First-principles data

With r2SCAN+rVV10, we obtain for the reaction Al-O-H* + Sn(NMe2)4 → Al-O-Sn(NMe2)3* + HNMe2 (next cycle's ligand exchange; following O-H* + AlMe3 → O-AlMe2* + CH4 and then O-AlMe2* + H2O → O-AlMe(OH)* + CH4 and then O-AlMe(OH)* + H2O → O-Al(OH)2* + CH4; the grafted Al is bonded to one O and one OH of the surface) on α-cristobalite SiO2(101) with a single-silanol density of 4.9 nm⁻² (1.63 nm² surface cell) (remark: the starting surface has a lower form) a length of the newly formed Sn–O bond in the product of 1.98 Å.